beta-Ga2O3 (space group C2/m), S on O's site next to interstitial Ga, charge +3, on the Ga site with 4 O at 1.84 to 1.87 Å and the O site with 3 Ga at 1.84 to 1.94 Å, atom: Ga with 4 O at 1.75 to 1.90 Å and 1 Ga at 2.60 Å, part of the defect | PBEsol ΔSCF on r²SCAN geometries (remark: such values missed their lab check, which had only other elements) | Ga 2p core-level shift with respect to the site-averaged pristine bulk value 1.65 eV
w-aluminium nitride, (Zn_{Al}–Ga_{Al}) defect complex, charge -1, atom: Ga with 4 N at 1.91 to 1.96 Å, part of the defect | PBEsol ΔSCF on r²SCAN geometries (remark: such values missed their lab check, which had only other elements) | Ga 2p binding energy minus that of gallium substituting for aluminum in charge state 0 -0.60 eV
amorphous InGaZnO4 with an amorphous SiO2 overlayer, Ga atom (bonded to 4 O at 1.86 to 2.02 Å and 1 F at 1.97 Å; bonded to the added F; 2.4 Å into the amorphous InGaZnO4 from the interface) at an O vacancy with added H and F (charge +2; 2.9 Å into the amorphous InGaZnO4 from the interface) in a stack | HSE06 ΔSCF (remark: atoms' shifts narrowly missed their lab check; one small model of the interface; includes a wider rearrangement of the stack) | Ga 2p core-level shift relative to the same atom in the defect-free structure 0.93 eV
amorphous Ga-Zn-O with Ga:Zn = 1:1, Ga atom (neighbours O at 1.81, 1.83 and 1.88 Å; H at 1.60 Å; nearest metal Zn at 2.89 Å; 1.53 Å from the defect) at an O vacancy holding two H (charge +2; as one H on metal and a hydroxyl; the missing O was bonded to 2 Ga and 1 Zn; nearest metals Ga at 1.5 Å, Zn at 2.4 Å, Ga at 2.5 Å, Zn at 3.1 Å and Zn at 3.3 Å) | LAK ΔSCF on r²SCAN geometries (remark: not checked against measurements; a learned potential made the glass; without the cell's charged background, about 0.2 eV higher per unit of positive charge) | Ga 2p chemical shift in binding energy, referenced to the average of all Ga sites in the defect-free film 0.30 eV